L12 Ni$_{3}$Cu, at 4 GPa / r2SCAN (remark: doubtful) / magnetization M 0.42 μB per atom
FeLi$_{2}$Te$_{2}$ (P$\bar{4}$m2, No. 115), (001) biaxial strain, ε = -0.5% / PBE (remark: not the ground state) / magnetization M 0.80 μB per atom
Cu$_{2}$Ni$_{2}$Co (R3m, No. 160), at 10 GPa / LDA / magnetization M 0.40 μB per atom
SrTi3O6 (P4/mmm) / r2SCAN+rVV10 / magnetization M 0.20 μB per atom